Calculated properties

Task: estimate the r2SCAN+rVV10 result for Hf2RuSi2 in Immm.
Answer: DOS near E_F (about ±0.2 eV) 0.447 states/eV per atom

Task: estimate the MGGAC result for TiO in P-62m.
Answer: DOS near E_F (about ±0.2 eV) 0.085 states/eV per atom

Task: estimate the PBEsol result for MgLaNi2Sb2 in P-3m1.
Answer: DOS near E_F (about ±0.2 eV) 0.517 states/eV per atom, modulus of rigidity (Hill average) 44.03 GPa, Young's modulus (Voigt–Reuss–Hill average) 114.5 GPa, elastic stiffness coefficient c11 179.7 GPa, elastic stiffness coefficient c12 73.63 GPa and elastic stiffness coefficient c13 60.47 GPa

Q: What does HSE06 give for Ti4RuPd in P4/mmm (-3% (001) biaxial strain) (remark: doubtful: the average over energy may be far from the value at the Fermi level itself, and can even change the other way)?
A: The DOS near E_F (about ±0.2 eV) is 0.609 states/eV per atom.